Simulation summary

HSE predicts that Ta5Au [C2/m, monoclinic] has an E_form of -0.07 eV per atom.

GGA-PBEsol predicts that FeCo4Pt [F-43m, cubic] has an E_form of 0.05 eV per atom.